First-principles data

transition state of the gas-phase protolysis Rh(EtCp)(cod) + N2H4 → Rh(NH2NH)(cod) + EtCpH, singlet path; EtCpH: 1-ethylcyclopentadiene, cod: 1,5-cyclooctadiene by ωB97X-D3(BJ) → r_H–C (forming bond) 1.24 Å, MBO of the forming H–C bond 0.65
transition state of the gas-phase protolysis Ru(CH3)Cp(CO)2 + HBr → RuCpBr(CO)2 + CH4, singlet path, step 1 of 2 by ωB97X-D3(BJ) → H–C distance (bond formed in the reaction) 1.40 Å, bond order (Mayer) of the H–C bond formed on going from reactants to products 0.35
Ga(CH₃)₂(OH) + H₂O → Ga(CH₃)(OH)₂ + CH₄ protolysis transition state in the gas phase, singlet path by ωB97X-D3(BJ) → r_H–C (forming bond) 1.43 Å, MBO of the forming H–C bond 0.43
the product complex of the gas-phase protolysis Pt(CH3)3Cp + HCl → Pt(CH3)3Cl + CpH, singlet by ωB97X-D3(BJ) → H–C distance (bond formed in the reaction) 1.11 Å, bond order (Mayer) of the H–C bond formed on going from reactants to products 0.91
transition state of the gas-phase protolysis Rh(cod)Cp + HBr → Rh(cod)Br + CpH, singlet path; cod: 1,5-cyclooctadiene by ωB97X-D3(BJ) → r_H–C (forming bond) 1.28 Å, MBO of the forming H–C bond 0.53
gas-phase proton-transfer reaction SnH₃(CH₃) + H₂ → SnH₄ + CH₄ by ωB97X-D3(BJ) → new H–C bond length in the second product 1.10 Å, Mayer bond order between the newly bonded H and C atoms in the second product 1.00
transition state of the gas-phase protolysis Ti(N(CH3)2)3Cp + CH3OH → Ti(N(CH3)2)3(CH3O) + CpH, singlet path by ωB97X-D3(BJ) → r_H–C (forming bond) 1.40 Å, MBO of the forming H–C bond 0.49
transition state of the gas-phase protolysis Cu(P(CH3)3)Cp + CH3OH → Cu(P(CH3)3)(CH3O) + CpH, singlet path by ωB97X-D3(BJ) → r_H–C (forming bond) 1.28 Å, MBO of the forming H–C bond 0.61
transition state of the gas-phase protolysis Ru(CH2CHCH2)2(cod) + HI → Ru(CH2CHCH2)(cod)I + CH3CHCH2, singlet path, step 2 of 2; cod: 1,5-cyclooctadiene by ωB97X-D3(BJ) → H–C distance (bond formed in the reaction) 1.11 Å, bond order (Mayer) of the H–C bond formed on going from reactants to products 0.87
the transition state of the gas-phase protolysis AlH(CH3)(NH2) + NH3 → AlH(NH2)2 + CH4, singlet path by ωB97X-D3(BJ) → r_H–C (forming bond) 1.43 Å, MBO of the forming H–C bond 0.42
transition state of the gas-phase reaction Hf(MeCp)2(CH3)2 + Si(OH)(NH2)3 → Hf(OSi(NH2)3)(MeCp)2(CH3) + CH4, singlet path; second reactant: a molecular model of a silanol on nitride; surface modeled: silicon nitride by ωB97X-D3(BJ) → r_H–C (forming bond) 1.52 Å, MBO of the forming H–C bond 0.33
gas-phase adduct of Al(CH₃)₂Cl with CH₃CH₂OH preceding protonolysis to Al(CH₃CH₂O)(CH₃)Cl and CH₄, singlet by ωB97X-D3(BJ) → H–C distance (bond formed in the reaction) 2.92 Å, bond order (Mayer) of the H–C bond formed on going from reactants to products 0.00